Computed values

- interstitial Cl in amorphous In-Zn oxide (In:Zn = 1:3), Fermi level at the conduction band minimum, against ½Cl2: r²SCAN (remark: a learned potential made the glass; not checked against measurements) σ(E_f) over sites, q = -1 0.25 eV
- a-In-Sn-O (In:Sn = 1:1) containing an H_i defect, EF at the CBM, referenced to ½H₂: HSE06 (relaxed in HSE06) (remark: a learned potential made the glass; not checked against measurements) σ(E_f) over sites, q = +1 0.23 eV, formation energy standard deviation across sites (charge -1, -1 state restricted to the hydride) 0.27 eV
- a-In-Hf-Zn-O (In:Hf:Zn = 3:1:2) containing an H_i defect, EF at the CBM, referenced to ½H₂: DD-PBE0 (remark: a learned potential made the glass; not checked against measurements; some of its traps are shallow in r2SCAN, and may ionise in a larger cell) σ(E_f) over sites, q = -1 0.37 eV
- interstitial H in amorphous In2O3 (in cells of 150 atoms), EF at the CBM, referenced to ½H₂: r²SCAN (remark: a learned potential made the glass; not checked against measurements) σ(E_f) over sites, q = +1 0.23 eV, formation energy standard deviation across sites (charge -1, -1 state restricted to the hydride) 0.36 eV
- V_O defect in amorphous In-Mg-Zn oxide, In/Mg/Zn = 3/1/2, EF at the CBM, referenced to ½O₂: HSE (remark: a learned potential made the glass; not checked against measurements) σ(E_f) over sites, q = +2 0.75 eV
- interstitial O in amorphous In-Ga oxide (In:Ga = 1:5), Fermi level at the conduction band minimum, against ½O2: HSE (remark: a learned potential made the glass; not checked against measurements, and a related check on crystals missed) σ(E_f) over sites, q = -2 0.36 eV
- an O vacancy in amorphous Sn-Zn oxide (Sn:Zn = 2:1), Fermi level at the conduction band minimum, against ½O2: HSE (remark: a learned potential made the glass; not checked against measurements; some of its traps are shallow in r2SCAN, and may ionise in a larger cell) σ(E_f) over sites, q = 0 0.53 eV
- Cl on O's site in amorphous In-Ga-Zn oxide (In:Ga:Zn = 1:4:1), Fermi level at the conduction band minimum, against ½Cl2 and ½O2: DD-PBE0 (remark: a learned potential made the glass; not checked against measurements; some of its traps are shallow in r2SCAN, and may ionise in a larger cell) σ(E_f) over sites, q = -1 0.18 eV
- a-Ga-Sn-Zn-O (Ga:Sn:Zn = 1:2:4) containing an H_i defect, EF at the CBM, referenced to ½H₂: HISS (remark: a learned potential made the glass; not checked against measurements) σ(E_f) over sites, q = +1 0.23 eV, σ(E_f) over sites, q = -1 0.43 eV, formation energy standard deviation across sites (charge -1, -1 state restricted to the hydride) 0.38 eV
- V_O defect in amorphous In-Ga-Sn oxide, In/Ga/Sn = 4/1/1, EF at the CBM, referenced to ½O₂: HISS (remark: a learned potential made the glass; not checked against measurements) σ(E_f) over sites, q = +2 0.81 eV